| compound | case | functional | zero-point correction to E_ads before reaction [eV] | ΔE_ZPE of the product state, referenced to the separated reactants [eV] |
|---|---|---|---|---|
| otherwise H-terminated Si(001)-(2×1) with rebonded SB steps | reaction PH2C(CH3)3(g) → PH2* + C(CH3)3* (dissociative adsorption) at two neighbouring rebonded atoms at a step's foot (bare Si and bare Si), 4.73 nm² cell | r2SCAN+rVV10 | 0.04 | -0.01 |